| formula | symmetry | theory | average band spin splitting at the Fermi energy calculated with r2SCAN [meV] |
|---|---|---|---|
| Au3InBi2 | P3m1 | r2SCAN with spin-orbit coupling | 169 |
| SrRhPb3 | I4mm | r2SCAN with spin-orbit coupling | 142 |
| hexagonal LaIrGe | P-6m2 | r2SCAN with spin-orbit coupling | 181 |
| YOsGe3 | I4mm | r2SCAN with spin-orbit coupling | 156 |
| orthorhombic Ba<sub>2</sub>SnBi<sub>2</sub> | Imm2 | r2SCAN with spin-orbit coupling | 114 |
| tetragonal HfSiTe | P4/nmm | symmetry alone (an inversion centre) | 0.000 |
| tetragonal YPtSi | I4<sub>1</sub>md | r2SCAN with spin-orbit coupling | 152 |
| orthorhombic Nb<sub>2</sub>Pt<sub>3</sub>Sn<sub>2</sub>Sb | Imm2 | r2SCAN with spin-orbit coupling | 60 |
| hexagonal SrHgPb | P6<sub>3</sub>mc | r2SCAN with spin-orbit coupling | 81 |
| orthorhombic Hf<sub>5</sub>SbTe<sub>4</sub> | Amm2 | r2SCAN with spin-orbit coupling | 88 |
| SrIrGe3 | I4mm | r2SCAN with spin-orbit coupling | 167 |
| LaPtGe3 | I4mm | r2SCAN with spin-orbit coupling | 76 |
| ThRh6As4 | P-6m2 | r2SCAN with spin-orbit coupling | 28 |
| NaAuPb | F-43m | r2SCAN with spin-orbit coupling | 144 |
| cubic LiAuGe | F-43m | r2SCAN with spin-orbit coupling | 272 |
| cubic PdSnPo | P2<sub>1</sub>3 | r2SCAN with spin-orbit coupling | 117 |
| hexagonal HgTaS<sub>2</sub> | P-6m2 | r2SCAN with spin-orbit coupling | 142 |
| TaSeS | R3m | r2SCAN with spin-orbit coupling | 206 |
| hexagonal HfTcSi | P-62m | r2SCAN with spin-orbit coupling | 46 |
| rhombohedral PtSbSe | R3 | r2SCAN with spin-orbit coupling | 55 |
| monoclinic Mo<sub>2</sub>SbS<sub>2</sub> | P2<sub>1</sub>/m | symmetry alone (an inversion centre) | 0.000 |
| Ta3Cr2NiSi3 | Amm2 | r2SCAN with spin-orbit coupling | 41 |
| hexagonal CuSe | P-6m2 | r2SCAN with spin-orbit coupling | 15 |
| orthorhombic Ba<sub>2</sub>PtBi<sub>4</sub> | Amm2 | r2SCAN with spin-orbit coupling | 147 |